## Pd(100) homoepitaxy under +2% strain at 400 K and a deposition rate of 0.05 ML/s
VASP (PBE) results
surface diffusion barrier on terraces: 0.761 eV
step-descent barrier: 0.899 eV
base-10 logarithm of the areal density of islands in cm⁻²: 12.75
uncovered fraction of the seed surface after depositing 1 ML: 29.9 %
proportion of atoms entering the seed by place exchange: 0.0 %

## La$_5$Tl$_3$ (I4/mcm)
PBE results
E$_f$: -0.35 eV/atom

## LaIrGa (101) (Pnma)
PET-MAD results
MLIP molecular adsorption energy of N$_2$ (MLIP-relaxed structures): -0.72 eV

## BaSr$_2$SiO$_5$ (I4/mcm), ion: Cu, by: interstitial, directions: 1
r2SCAN (on a learned potential's structures, which DFT didn't relax again where its forces were small, with any size correction from that potential's own relaxations) results
diffusion barrier for interstitial Cu: 0.62 eV

## PtAu$_5$Cd (Cm)
r2SCAN results
density: 17.60 g/cm³
energy relative to competing phases: 36 meV/atom
atomisation energy per atom: 3.50 eV/atom
DOS at E$_F$: 0.31 per eV per atom

## GaAs, doped with 10^20.55 cm⁻³ Zn, grown at 800 °C with anion share 0.7
Our DFT code (r2SCAN) results
log10 hole carrier concentration (cm-3): 20.55
log10 of the solubility limit in cm⁻³: 20.67
supersaturation expressed as a chemical potential difference: -0.0783 eV

## zircon-type ThSiO$_4$
r2SCAN+rVV10 results
DOS effective mass of electrons m$_{de}$: 2.41 m0
smallest principal value of the conduction-band effective mass tensor: 1.66 m0
maximum directional electron effective mass: 3.08 m0
CB to CB+1 separation ΔE at the CBM k-point: 0.26 eV
density of states effective mass of holes m$_{dh}$: 6.37 m0
lowest hole effective mass in any crystal direction: 1.10 m0

## NdMg2Ni (Cmcm)
r2SCAN results
cell volume per atom: 22.7 A^3/atom

## TiPt (Cmcm)
PBE results
density: 12.54 g/cm³
atomisation energy per atom: 6.32 eV/atom
DOS at E$_F$: 0.86 per eV per atom

## Sc$_2$CCl$_2$ (R$\bar{3}$m)
r2SCAN+rVV10 results
cell volume per atom: 18.0 A^3/atom

## La$_2$GeI$_2$ (R$\bar{3}$m)
HSE06 results
theoretical direct gap E$_g$^dir: 0.77 eV

## CsLaCdSe$_3$ (Cmcm)
r2SCAN+rVV10 results
density: 5.15 g/cm³
energy relative to competing phases: -7 meV/atom
atomisation energy per atom: 4.06 eV/atom

## Nb$_2$In$_2$C (0001) (R$\bar{3}$m)
RPBE results
dissociative adsorption barrier of gas-phase H$_2$ (RPBE): 1.02 eV
E$_{TS}$ for H$_2$ dissociation in RPBE: 1.02 eV
dissociative chemisorption energy of H$_2$ with fragments on neighbouring sites at the RPBE level: 0.34 eV

## Cu4Hg2Cd5S9 (C2), element: Cu, temperature: 600, vacancies: 0
PET-MAD corrected by r2SCAN, by classical dynamics results
activation energy for Cu diffusion in the perfect crystal from MD with a DFT-corrected potential: 0.19 eV

## WSe2, doped with 10^18 cm⁻³ Nb, grown at 675 °C with anion share 0.1
Our DFT code (r2SCAN) results
remark: an upper limit
log10 of the compensating charge concentration in cm⁻³: 12

## HfN/HfO$_2$/SiO$_2$ (t_HfO$_2$ = 2.4 nm, t_SiO$_2$ = 0.5 nm, O plane with 3 C)
Our DFT code (PBE) results
threshold voltage (Vt): 0.303 V
log10 of the gate leakage current density: -5.47 A/cm²
effective work function (EWF): 4.51 eV
work per unit area to separate the interface into two free surfaces: 8.74 J m-2

## W2CO2 (R-3m)
r2SCAN results
net spin moment: 0.00 Bohr magnetons per atom

## BaPd2Ge2 (I4/mmm)
r2SCAN+rVV10 results
net spin moment: 0.00 Bohr magnetons per atom

## Be$_2$PoTe (P3m1), gap: HSE06, wavelength: 589, thickness: 500
r2SCAN+rVV10 with independent particles and HSE06's gap, at long wavelengths results
long-wavelength refractive index (IPA): 2.73
Δn(ω→0) in the IPA: 0.032

## strained hexagonal BN (ε = (+1, 0)%) with C impurities at (0,0), (1,-1) and (1,1) on the boron sublattice and at (0,-1), (0,0) and (1,1) on the nitrogen sublattice
ΔSCF with r2SCAN results
E$_{triplet}$ − E$_{GS}$: 1.39 eV

## PbTaF$_7$ (P$\bar{1}$)
HSE06 results
theoretical E$_{gap}$: 6.55 eV

## U$_2$O$_2$TeS (P4mm)
r2SCAN results
area-averaged γ of the equilibrium crystal shape (ECS): 0.57 J m-2
fraction of the Wulff shape covered by the predominant {hkl} family: 53 %
equilibrium crystal shape (ECS) flatness: 2.89
elongation ratio of the Wulff shape: 1
Wulff shape sphericity Ψ: 0.77
nanoparticle formation energy (size 5 nm): -2.494 eV/atom

## Sm$_3$Ni$_2$RuAl$_3$ (P$\bar{6}$2m)
r2SCAN results
E$_f$: -0.53 eV/atom

## Pt on BO2-ended BaZrO3 at +0% strain, with Ti in its skin
Our DFT code (PBEsol) results
equivalent oxide thickness (EOT) of the dielectric dead layer: 0.293 Å of SiO₂
work per unit area to separate the interface into two free surfaces: 2.42 J m-2